DD-PBE0 on HSE06 geometries gives F on O's site next to interstitial H in HfSiO4 (I41/amd) (charge +1, spin 1/2, about C1 symmetry) (remark: this charge is never the stable one) a net spin magnetization summed over all F sites of 0.06 electrons, a net spin magnetization summed over all H sites of 0.64 electrons, a net spin magnetization summed over all Hf sites of 0.01 electrons, a net spin magnetization summed over all O sites of 0.29 electrons and a net spin magnetization summed over all Si sites of 0.01 electrons.